r2SCAN+SOC gives W4Sn2TeS7Se4 (space group P1) (close pair) (remark: doubtful: it includes the strain energy of another functional's geometry) a pair interaction energy (negative = attractive) of 0.418 eV.
CAM-B3LYP predicts that triclinic Al1 Ga6 In1 P8 (space group P1) has a computed largest energy gap near the Fermi level of 3.979 eV and a computed energy gap between occupied and unoccupied states of 3.979 eV.
DFT-LDA predicts that rhombohedral Ni5 O8 (space group R$\bar{3}$m) has a density of states within about 0.4 eV of the Fermi energy of 0.567 states/eV per atom and a maximum local spin moment of 0.000 μ_B.
GGA-PBEsol predicts that La6Pt4NiAuIn6 (space group P-62m) has an E$_{form}$ of -0.9 eV/atom.
optB88-vdW predicts that H$_{\mathrm{i}}$ (q = 0) in tetragonal Al1 Ga2 In1 Sb4 (space group I$\bar{4}$2m) (supercell of 32 atoms) has a computed energy gap between occupied and unoccupied states of 0.000 eV.
HSE gives monoclinic Hf1 In2 Ru8 Sc5 (space group P2/m) an E$_{form}$ of -0.6 eV/atom.
MS-B86bl predicts that a (010) slab of chromia (Cr$_2$O$_3$) (ca. 8 Å thick, outermost chromium exchanged for vanadium) has an E$_{vac}$ − E$_F$ of 4.0 eV.
r²SCAN predicts that the (100) surface of YPtAu2 (space group I4/mmm) (8.1 Å film) has a mean nearest-neighbour (NN) spacing of 2.881 Å, a geometric slab thickness excluding atomic radii of 6.269 Å and a minimum interatomic distance of 2.787 Å.